Computed values

When CNNbTa [Pmma, #51] is calculated with PBEsol, the bulk modulus is 338 GPa.

We ran r²SCAN on BTaO4 [I41/amd] and found that its bulk modulus is 299 GPa.

When HfPS [P4/nmm, #129] is calculated with MACE-MPA-0 (machine-learned potential), the bulk modulus is 101 GPa.

When PdS4SeSn2Te [P1, #1] is calculated with rVV10, the bulk modulus is 37 GPa.

We ran PET-OMat-S (machine-learned potential) on HfN2Zn [I-42d, #122] and found that its bulk modulus is 137 GPa.

We ran PET-OMAD-S (machine-learned potential) on CuHfPtZn [F-43m, #216] and found that its bulk modulus is 162 GPa.

When Al3NbRh2 [P4/mmm, #123] is calculated with LDA, the bulk modulus is 196 GPa.

We ran PBEsol on AsK2NbO6 [Fm-3m, #225] and found that its bulk modulus is 189 GPa.

We ran rVV10 on ordered HfS0.5Se0.5Te [P3m1, #156] and found that its bulk modulus is 32 GPa.

We ran PET-MAD-S 1.6 (machine-learned potential) on O4Ra3Sr [Cmmm, #65] and found that its bulk modulus is 72 GPa.

We ran PBEsol on Nb2Re3 [C2/m, #12] and found that its bulk modulus is 300 GPa.

When Hf2InTa [P4/mmm, #123] is calculated with PET-OMat-S (machine-learned potential), the bulk modulus is 116 GPa.